Calculated properties

With r2SCAN with independent particles and r2SCAN's gap, where absorption reaches 1 per μm, we obtain for Ga3 Rb1 (space group No. 119) (remark: by direct transitions alone, 0.19 eV above the indirect gap) a photon energy at which absorption reaches 1 per μm of 0.63 eV.
Calculations on CsPdTlAs2 (space group Cmcm) (gap: HSE06, wavelength: 589, thickness: 500) with r2SCAN+rVV10 with independent particles and HSE06's gap, where absorption reaches 1 per μm (remark: by direct transitions alone, 0.19 eV above the indirect gap) yield a photon energy at which absorption reaches 1 per μm of 1.03 eV.
With r2SCAN+rVV10 with independent particles and r2SCAN+rVV10's gap, where absorption reaches 1 per μm, we obtain for Cs3Au3Sb2 (space group R-3m) (remark: by direct transitions alone, 0.19 eV above the indirect gap) a photon energy at which absorption reaches 1 per μm of 1.60 eV.
Calculations on As1 La1 Li3 Sb1 (space group No. 10) (gap: G0W0, wavelength: 1064, thickness: 500) with r2SCAN with independent particles and G0W0's gap, where absorption reaches 1 per μm (remark: by direct transitions alone, 0.52 eV above the indirect gap) yield a photon energy at which absorption reaches 1 per μm of 1.17 eV.
With r2SCAN+rVV10 with independent particles and HSE06's gap, where absorption reaches 1 per μm, we obtain for SnSe (space group Cmc21) (remark: by direct transitions alone, 0.16 eV above the indirect gap) a photon energy at which absorption reaches 1 per μm of 1.11 eV.
Calculations on Na2AuAs (space group Cmcm) with r2SCAN+rVV10 with independent particles and r2SCAN+rVV10's gap, where absorption reaches 1 per μm (remark: by direct transitions alone, 0.32 eV above the indirect gap) yield a photon energy at which absorption reaches 1 per μm of 0.78 eV.